First-principles data

When the dissociation of adsorbed MoCl into adsorbed Mo and Cl on Mo(110) with 14.3 preadsorbed Si atoms per nm² (slab cell with a surface area of 1.12 nm²) is calculated with r2SCAN+rVV10//rev-vdW-DF2 (remark: the same calculation in rev-vdW-DF2 missed its lab check on clean surfaces' barriers; the barrier may be too high, as the path starts above the reactants' lowest state; the surface itself rearranges), the energy of the transition state less that on the clean surface, both relative to the gas is 0.01 eV.